Simulation summary

At the optB88-vdW//rev-vdW-DF2 level, the elementary step MoO(C2H5)Cl3* + * → MoO(C2H4)Cl3* + H* on Mo(110) (remark: the same calculation in rev-vdW-DF2 missed its lab check; only an estimate, as no saddle converged) shows an activation barrier from the adsorbed reactant of 0.19 eV.